DFT results

monoclinic VNbCN (C2/m), at 6 GPa; DFT-PBEsol; atomic volume 10 Å3/atom
rhombohedral Na2SrBe2F8 (R-3m); DFT (r2SCAN); atomic volume 11 Å3/atom